Computed values

We ran PET-MAD, anharmonic (SCPH), static frequency at 300 K, on a structure that the potential relaxed and DFT didn't on AcCu2BaO5 (P4/mmm) (temperature: 300) and found that its static ω(Γ) of the lowest optical branch at T = 300 K (SCPH, MLIP) is 44 cm^-1.